Computed values

compound & symmetry & functional & result \\
\hline
AlBNAs & P-6m2 & PBE+D3(BJ) & unit cell dimension a 3.257 Å; lattice parameter c 6.611 Å; mass density 3.465 g/cm³; average nearest-neighbor distance 1.880 Å; average bond length from Al to its 3 closest atoms 1.880 Å \\
ordered Si0.75Ge0.25 & Fmm2 & DFT-r2SCAN & unit cell dimension a 3.880 Å; b lattice parameter 9.448 Å; lattice parameter c 9.554 Å; mass density 2.976 g/cm³; average nearest-neighbor distance 2.364 Å; average bond length from Ge to its 4 closest atoms 2.405 Å \\